With r²SCAN, we obtain for LaIr2Al3 in C2/m a ΔHf of -0.89 eV/atom.
With r2SCAN+rVV10, we obtain for AuBaSb in I41md a ΔHf of -1.01 eV/atom.